Calculated properties

Calculations on the reaction GeH4(g) → GeH3* + H* (dissociative adsorption; GeH3 goes to the In atom and H to the P atom) at the two atoms of one dimer (bare In and bare P) on clean InP(001) (2×4) surface reconstructed with mixed dimers (2.77 nm² cell) with transition-state theory on r²SCAN+rVV10 (remark: this method missed its lab check on barriers) yield a log_10 r for barrier crossing from the gas phase (r in s⁻¹ per unoccupied site, p = 1 Torr, T = 400 °C) of -0.7, a log_10 r for barrier crossing from the gas phase (r in s⁻¹ per unoccupied site, p = 1 Torr, T = 550 °C) of 0.3, a log_10 r for barrier crossing from the gas phase (r in s⁻¹ per unoccupied site, p = 1 Torr, T = 700 °C) of 1.0, a base-10 log of the elementary-step rate constant, in s⁻¹, from the adsorbed initial state at 400 °C of 5.8, a base-10 log of the elementary-step rate constant, in s⁻¹, from the adsorbed initial state at 550 °C of 7.0 and a base-10 log of the elementary-step rate constant, in s⁻¹, from the adsorbed initial state at 700 °C of 7.9.

Calculations on the (Ca_Hf + W_Hf) complex in monoclinic HfO₂ (charge +1, spin 1/2, about C1 symmetry, nucleus: Hf with 7 O at 2.04 to 2.20 Å, 2.09 Å from the atom with the most spin) with r²SCAN on HSE06 geometries (remark: this charge is never the stable one; the isotropic part lacks core polarization) yield a ¹⁷⁷Hf Fermi contact hyperfine interaction of -21.7 MHz and a dipolar ¹⁷⁷Hf hyperfine coupling constant T (A∥ = a_iso + 2T) of -0.72 MHz.

With DD-r²SCAN, we obtain for the (In_Zn + V_O) complex in O1 Zn1 (net spin 0 μB at charge +3 and 1 μB at charge +2, in a metastable form at charge +3) (remark: one charge is never the lowest (negative U); the pair isn't bound at some charges; one vibration describes it poorly; from an extrapolated curve; such barriers missed their lab check, and real ones can be far lower) a classical electron-capture energy barrier from the crossing of the configuration-coordinate curves, initial charge +3 of 0.25 eV.

With DD-r²SCAN, we obtain for the (Y_Al + V_N) complex in Al1 N1 (in its lowest form at each charge) (remark: not checked against measurements) an algebraically smallest eigenvalue of Pij, the elastic dipole tensor, in the 0 charge state (positive if the crystal expands) of 9.9 eV, a second-largest principal component of the elastic dipole tensor for charge state 0 (positive if the defect expands the lattice) of 12.5 eV and a largest principal value of the elastic dipole tensor in charge state 0 (positive for lattice expansion) of 18.1 eV.

Calculations on an O atom (bonded to 1 Ga and 3 Zn; 2.60 Å from the defect) at an O vacancy with one H 2.9 Å away (charge -1; as H on metal; the missing O was bonded to 1 In, 1 Ga and 2 Zn; the metals nearest to the vacant site are Ga at 1.7 Å, In at 1.9 Å, Zn at 2.2 Å, Zn at 2.3 Å and In at 3.6 Å) in amorphous phase of In-Ga-Zn-O with 3:2:1 cation stoichiometry with DFT-r2SCAN (remark: not checked against measurements; a learned potential made the glass; it may ionize in a larger cell; metals trap two of the electrons, and in HSE06 such forms are almost never as stable as charge +1; without the cell's charged background, about 0.2 eV higher per unit of positive charge; with the core hole its sign may differ) yield an initial-state O 1s core-level binding energy shift relative to the O average in the defect-free film of 0.33 eV and an O 1s binding energy shift without final-state effects, relative to the same atom in the absence of the defect of 0.34 eV.

Calculations on an O atom (bonded to 3 Ga; 2.60 Å from the defect) at an O vacancy (charge +2; the missing O was bonded to 2 Ga and 1 Zn; nearest metals Zn at 2.1 Å, Ga at 2.1 Å, Ga at 2.5 Å, Ga at 3.1 Å and Ga at 3.7 Å) in amorphous Ga-Zn oxide (Ga:Zn = 1:1) with HSE06 on r²SCAN geometries (remark: such values missed their lab check; a learned potential made the glass; includes a lasting rearrangement of the glass) yield a NQCC C_Q for ¹⁷O of 5.67 MHz.

Calculations on the (F_O + V_Zr) complex in zircon-type ZrSiO₄ (charge -3, atom: O with 1 Si at 1.59 Å and 1 Zr at 2.06 Å, 2.2 Å from the defect) with r²SCAN ΔSCF (remark: such values missed their lab check) yield an O 1s core-level shift (CLS) referenced to the ideal bulk crystal of -2.01 eV, an O 1s initial-state CLS vs. defect-free bulk of -2.04 eV and a final-state term of the O 1s CLS (referenced to the defect-free bulk) of 0.03 eV.

With DFT-r2SCAN, we obtain for an O atom (neighbours Ga at 1.87 Å (which has 5 O), In at 2.17 Å (5 O), In at 2.21 Å (6 O), In at 2.30 Å (5 O); 2.55 Å from the defect) at an O vacancy holding two H (charge 0; as two H on metals; the missing O was bonded to 3 In and 1 Ga; nearest metals In at 2.1 Å, Ga at 2.2 Å, In at 2.3 Å, In at 2.4 Å and In at 3.3 Å) in amorphous In-Ga-O with In:Ga = 3:1 (remark: such values missed their lab check; a learned potential made the glass) a NQCC C_Q for ¹⁷O of -2.27 MHz and a η (EFG) of 0.68.

With DD-r²SCAN, we obtain for Cl_O in monoclinic ZrO₂ (P2₁/c, monoclinic) (on the O site with 3 Zr neighbours at a mean 2.09 Å, net spin 0 μB at charge +1 and 1 μB at charge 0) (remark: the host also self-traps holes; such values missed their lab check) an Eem^vert (h⁺ capture, initial q = 0) of 4.36 eV.

With r²SCAN molecular dynamics, we obtain for the recoil ejection of O from the surface of fluorinated bixbyite Y2O3(111), with 9.3 F per nm² (kick along the outward normal to the O atom, which has 3 O-Y bonds to the surface and lies 0.35 Å below the highest atom, 1.94 nm² cell at 0 K, one trajectory after a recoil of 10.97 eV) a displacement of O along the outward surface normal after 4.75 fs of 0.54 Å, a displacement of O along the outward surface normal after 9.96 fs of 1.07 Å, a displacement of O along the outward surface normal after 15.02 fs of 1.51 Å, a displacement of O along the outward surface normal after 22.42 fs of 2.04 Å, a displacement of O along the outward surface normal after 31.33 fs of 2.57 Å and a displacement of O along the outward surface normal after 39.61 fs of 3.01 Å.

With PBE0-D3(BJ)/SMD//B3LYP-D4, we obtain for neutral hydrolysis of the Si–O bond in the Hf silicate model cluster SiF₃-OHf(OH)₃ in water (3 further explicit waters, in pure water, associative path) (remark: this method missed its lab check; the metal has fewer neighbors than in many solids, so may react far more easily than its film; the metal may hold too few waters; forms with a further bridge, which can be much lower, were left out) a free energy of activation ΔG_act (25 °C, max. rise from reactants or any prior minimum) of 48.2 kJ/mol and a log10 of the Eyring rate constant per bond (s⁻¹) in pure water at 25 °C of 4.3.

Calculations on gaseous SnF2Cl (name: chlorodifluorotin) with binary-encounter-Bethe (BEB) theory on G0W0 levels//ωB97X-D3(BJ) (remark: not checked against measurements) yield a total electron impact ionisation cross-section at 100 eV of 8.76 Å², a total electron impact ionisation cross-section at 200 eV of 7.28 Å², a total electron impact ionisation cross-section at 500 eV of 4.46 Å² and a total electron impact ionisation cross-section at 1000 eV of 2.75 Å².

Calculations on a Ti atom (bonded to 4 O, and to N of the surface) of intact adsorbed Ti(OiPr)4 on distorted, bare (100) slab of cubic TaN (coverage 0.65 per nm²) with RPBE ΔSCF on r²SCAN+rVV10 geometries (remark: its lab check passed, but had no case like this; the thin slab distorts; the surface is metastable, as it has a lower form; the slab is probably too thin, so it may be 0.4 eV off; its calibration, in a metal, may not carry over; less sure for a transition metal in a compound) yield a Ti 2p3/2 binding energy (referenced to the Fermi level, calibrated to one measured line) of 454.84 eV.

Calculations on MoO2(acac)2 adsorbed on Mo(110) precovered with 5.7 CH3 per nm² (1.75 nm² cell, acac: acetylacetonate) with rev-vdW-DF2 (remark: this method missed its lab check on clean surfaces; an adsorbed state may be short-lived) yield a shift in adsorption energy vs. the clean surface (positive if weaker) of 2.13 eV.

Calculations on the breaking of the germanium-germanium bond in Ge(OH)F₂-GeH₃ (a molecular model of germanium) by the HF₂⁻ ion in water (3 further explicit waters, etchant at 1 mol/L, associative path) with PBE0-D3(BJ)/SMD//B3LYP-D4 (remark: this method missed its lab check; the change with temperature is unreliable; B3LYP-D4 and ωB97M-V disagree, so the saddle may be misplaced; ωB97M-V's barriers for Ge and SiGe are far above those from measured etch rates) yield a log10 of the per-bond transition state theory rate in s⁻¹ at 80 °C in 1 M etchant of -9.6.

With PBE0-D3(BJ) on r²SCAN+rVV10 geometries, we obtain for the reaction Ta-O + CH3OH → Ta-OCH3 + H-O of one molecule with one Ta-O bond in amorphous Ta2O5 (at one 1.97 Å bond picked for a low transition state and for a low product, with the attacked Ta bonded to 6 O, and the leaving O to 2 Ta at an angle of 171° to the bond) (remark: not checked against measurements; a learned potential made the glass; other bonds change too; the search is unsure in glasses with a metal) an energy of the molecular precursor state relative to the gas-phase molecule plus the empty glass of -0.21 eV.